HSE run on RbInTe (space group Cmcm, No. 63) (remark: doubtful) finished: calculated band gap = 0.2 eV